First-principles data

Q: What does optB88-vdW//r2SCAN+rVV10 give for pentakis(dimethylamido)tantalum adsorbed on a full inhibitor layer of butanethiol (bound by BuSH → C4H9S* + ½ H2; 6.1 per nm²), less one molecule per cell, on bare Cu(111) surface (1.48 nm² of surface per supercell) (remark: not checked against measurements)?
A: The molecular ΔE_ads (negative for binding) is -0.81 eV.

Q: What does r2SCAN+rVV10 give for MoCl5 adsorbed on wz-CoO(0001) with 5.7 bridging OH nm⁻², as a model of the native oxide on cobalt (1.40 nm² of surface per supercell) (remark: not checked against measurements; includes a rearrangement of the surface)?
A: The molecular ΔE_ads (negative for binding) is -4.48 eV.

Task: estimate the r2SCAN+rVV10 result for Mo(C6H6)2 adsorbed on a full inhibitor layer of bis(dimethylamino)dimethylsilane (bound by SiMe2(NMe2)2 → SiC4H12N* + C2H6N*; 1.1 per nm²), less one molecule per cell, on clean TiN(100) surface (1.78 nm² of surface per supercell) (remark: not checked against measurements; a structure isn't fully relaxed; its electronic state is in doubt).
Answer: molecular ΔE_ads (negative for binding) -0.98 eV

Q: What does r2SCAN+rVV10 give for pentanenitrile adsorbed on amorphous Al2O3 surface bearing 7.2 OH groups per nm² (1.11 nm² of surface per supercell) (remark: not checked against measurements; one patch of a glass that a learned potential made; the slab has a lower form)?
A: The molecular ΔE_ads (negative for binding) is -1.17 eV.